| compound | space group | functional | remark | result |
|---|---|---|---|---|
| Ti3RuAg4 | P4/mmm | DFT-PBEsol | - | lowest q = 0 optical phonon frequency ν_opt (minus sign if imaginary) 67.02 1/cm |
| BaZnS2 | R-3m | SCAN | doubtful: it includes the strain energy of another functional's geometry | E_f -1.47 eV/atom |
| SrScSb | P4/nmm | vdW-DF-cx | - | atomic volume 29.3 Å3/atom |
| HgGaSSe | R3m | vdW-DF2 | - | calculated band gap 0.00 eV |